## monoclinic hafnium oxide, Zr-S pair (Zr_Hf–S_O), charge -1, spin 1/2, on the O site with 3 Hf at a mean 2.08 Å, about C1 symmetry, nucleus: Hf with 7 O at 2.05 to 2.27 Å, 3.16 Å from the atom with the most spin
PBEsol on HSE06 geometries results
remark: hardly checked against measurements for such a metal; the isotropic part lacks core polarization
A_iso(¹⁷⁷Hf): -9.10 MHz
dipolar ¹⁷⁷Hf hyperfine coupling constant T (A∥ = a_iso + 2T): 4.02 MHz